Relaxed structures from a DFT study of the aqueous equilibrium [Fe(C3H2O4)2(H2O)2]⁻ + C3H2O4²⁻ ⇌ [Fe(C3H2O4)3]³⁻ + 2 H2O; ligand, in any protonation state: malonate

They can include metastable forms and fragments. Learned potentials proposed many of the starting structures.

A dissolved species (9 C, 1 Fe, 6 H and 12 O atoms, charge -3, sextet), relaxed in B3LYP-D4 in a continuum of water:
28
pbc="F F F"
Fe -0.144 -0.322 0.117
O -1.952 -0.683 0.946
C -2.246 -1.144 2.112
O -3.411 -1.39 2.46
C -1.107 -1.352 3.105
C 0.129 -2.06 2.56
O 0.607 -1.656 1.434
O 0.653 -2.971 3.221
H -1.478 -1.88 3.99
H -0.779 -0.345 3.418
O 1.698 -0.17 -0.721
C 2.046 -0.372 -1.943
O 3.211 -0.22 -2.344
C 0.961 -0.782 -2.936
C -0.001 -1.863 -2.456
O -0.526 -1.724 -1.287
O -0.27 -2.818 -3.201
H 1.42 -1.085 -3.883
H 0.353 0.121 -3.12
O 0.316 1.201 1.366
C 0.489 2.448 1.092
O 0.701 3.302 1.968
C 0.463 2.865 -0.374
C -0.703 2.325 -1.196
O -1.005 1.08 -1.067
O -1.301 3.082 -1.977
H 0.497 3.957 -0.452
H 1.381 2.457 -0.833

A dissolved species (9 C, 1 Fe, 8 H and 13 O atoms, charge -3, sextet), relaxed in B3LYP-D4 in a continuum of water:
31
pbc="F F F"
Fe 0.231 -0.112 0.594
O 0.38 -1.766 1.748
C -0.094 -2.006 2.922
O 0.184 -3.036 3.555
C -1.061 -0.994 3.525
C -0.653 0.472 3.416
O -0.221 0.895 2.279
O -0.781 1.214 4.401
H -2.008 -1.095 2.967
H -1.256 -1.247 4.573
O 0.794 -1.246 -0.974
C 1.837 -1.148 -1.724
O 2.075 -1.946 -2.643
C 2.781 0.025 -1.488
C 3.13 0.33 -0.036
O 2.175 0.336 0.83
O 4.304 0.589 0.267
H 2.268 0.922 -1.881
H 3.699 -0.115 -2.067
O -0.133 1.567 -0.42
C -0.381 1.992 -1.612
O -0.164 3.166 -1.952
C -1.004 1.024 -2.614
C -2.54 1.1 -2.541
O -3.159 1.653 -3.477
O -3.097 0.598 -1.511
H -0.674 1.3 -3.622
H -0.691 -0.001 -2.382
O -1.768 -0.677 0.254
H -2.279 -0.171 -0.48
H -1.895 -1.624 0.092

A dissolved species (9 C, 1 Fe, 6 H and 12 O atoms, charge -3, sextet), relaxed in B3LYP-D4 in a continuum of water:
28
pbc="F F F"
Fe -0.271 -0.005 -0.104
O 1.363 -0.638 -1.116
C 1.655 -1.812 -1.556
O 2.645 -2.032 -2.271
C 0.758 -2.972 -1.138
C -0.742 -2.738 -1.287
O -1.223 -1.625 -0.856
O -1.452 -3.628 -1.782
H 1.047 -3.88 -1.679
H 0.941 -3.138 -0.062
O 0.729 1.659 0.469
C 1.055 2.702 -0.213
O 1.555 3.712 0.307
C 0.845 2.66 -1.723
C -0.516 2.157 -2.193
O -0.987 1.091 -1.646
O -1.109 2.763 -3.099
H 1.593 1.952 -2.123
H 1.045 3.647 -2.154
O 0.382 -0.964 1.553
C 0.022 -0.826 2.781
O 0.428 -1.574 3.685
C -0.91 0.33 3.126
C -2.125 0.498 2.219
O -3.238 0.711 2.726
O -1.94 0.444 0.946
H -1.234 0.249 4.169
H -0.314 1.254 3.021

A dissolved species with 12 outer waters (9 C, 1 Fe, 30 H and 24 O atoms, charge -3, sextet), relaxed in B3LYP-D4 in a continuum of water:
64
pbc="F F F"
Fe 0.393 0.092 0.524
O -1.312 -0.186 1.597
C -1.464 -0.732 2.747
O -2.589 -0.991 3.218
C -0.222 -1.041 3.568
C 0.888 -1.767 2.817
O 1.221 -1.331 1.655
O 1.456 -2.732 3.355
H -0.493 -1.605 4.466
H 0.198 -0.069 3.88
O 2.072 0.225 -0.595
C 2.18 0.15 -1.867
O 3.261 0.375 -2.453
C 0.948 -0.18 -2.693
C 0.03 -1.26 -2.136
O -0.259 -1.229 -0.88
O -0.43 -2.11 -2.916
H 1.24 -0.438 -3.716
H 0.35 0.747 -2.735
O 1.106 1.554 1.716
C 1.284 2.799 1.456
O 1.694 3.603 2.313
C 1.018 3.29 0.038
C -0.263 2.784 -0.603
O -0.576 1.554 -0.466
O -0.967 3.57 -1.275
H 1.05 4.383 0.006
H 1.846 2.907 -0.584
O -1.756 -3.267 0.439
H -2.616 -2.846 0.667
H -1.229 -2.544 0.037
O -2.996 -2.4 5.551
H -2.836 -1.891 4.72
H -3.954 -2.544 5.568
O 3.6 0.191 -5.181
H 4.527 0.431 -5.32
H 3.469 0.255 -4.205
O 3.443 -3.91 1.837
H 3.782 -4.63 2.388
H 2.736 -3.488 2.383
O -0.609 -6.596 -2.625
H -1.23 -7.142 -3.128
H -1.103 -5.755 -2.444
O -3.161 2.126 -2.15
H -3.89 2.746 -2.304
H -2.397 2.69 -1.874
O -3.638 0.518 0.1
H -2.779 0.383 0.55
H -3.447 1.054 -0.702
O -1.949 -4.265 -2.126
H -1.423 -3.5 -2.462
H -1.99 -4.07 -1.16
O -4.169 -2.013 1.144
H -4.159 -1.224 0.56
H -3.753 -1.665 1.963
O 5.196 1.57 -0.879
H 5.847 1.913 -1.509
H 4.515 1.129 -1.441
O -0.381 6.255 -1.537
H -0.582 5.293 -1.448
H -0.947 6.557 -2.263
O 1.952 6.3 1.819
H 1.866 5.331 1.989
H 2.398 6.647 2.605

A dissolved species with 12 outer waters (9 C, 1 Fe, 30 H and 24 O atoms, charge -3, sextet), relaxed in B3LYP-D4 in a continuum of water:
64
pbc="F F F"
Fe 0.381 -0.473 0.511
O -1.519 -0.619 1.172
C -1.952 -1.086 2.294
O -3.146 -1.372 2.485
C -0.956 -1.254 3.431
C 0.31 -2.021 3.079
O 0.9 -1.747 1.972
O 0.752 -2.867 3.877
H -1.446 -1.722 4.291
H -0.633 -0.24 3.724
O 2.291 -0.496 -0.128
C 2.75 -0.785 -1.29
O 3.944 -0.616 -1.596
C 1.789 -1.314 -2.346
C 0.714 -2.272 -1.861
O 0.035 -1.957 -0.817
O 0.495 -3.316 -2.505
H 2.356 -1.767 -3.165
H 1.26 -0.432 -2.747
O 0.79 1.1 1.716
C 1.069 2.304 1.394
O 1.17 3.215 2.243
C 1.299 2.617 -0.076
C 0.177 2.134 -0.983
O -0.19 0.908 -0.89
O -0.335 2.931 -1.792
H 1.465 3.688 -0.218
H 2.21 2.073 -0.376
O 5.322 0.893 0.265
H 4.841 0.338 -0.397
H 6.147 1.142 -0.177
O -3.398 1.357 0.119
H -2.633 0.804 0.366
H -3.216 1.673 -0.797
O -4.686 -1.119 0.215
H -4.438 -0.183 0.039
H -4.212 -1.287 1.065
O -1.724 -0.235 -3.029
H -1.117 0.113 -2.342
H -2.19 -0.968 -2.568
O 0.835 5.825 1.445
H 0.219 6.207 2.089
H 0.976 4.896 1.751
O -2.775 -2.268 -1.412
H -3.47 -1.887 -0.819
H -1.928 -2.165 -0.937
O -1.824 -4.824 -2.102
H -0.955 -4.38 -2.223
H -2.394 -4.072 -1.842
O 1.815 -4 -4.827
H 1.351 -3.744 -3.995
H 1.314 -4.759 -5.16
O 3.065 -4.119 3.026
H 2.242 -3.669 3.337
H 3.302 -4.721 3.747
O 0.461 2.421 4.805
H 0.66 3.18 5.372
H 0.73 2.707 3.901
O -2.922 2.219 -2.495
H -2.025 2.578 -2.304
H -2.707 1.319 -2.83
O -0.366 5.673 -1.109
H 0.045 5.715 -0.218
H -0.322 4.725 -1.359
